Calculated properties

With r²SCAN with semicore states, we obtain for an O atom (bonded to 3 Ga at 1.82 to 1.99 Å) in a-GaZnO (Ga:Zn = 5:1) (quenched sample no. 4, free of defects) (remark: such values missed their lab check; a learned potential made the glass) a ¹⁷O quadrupolar coupling constant C_Q of 4.90 MHz.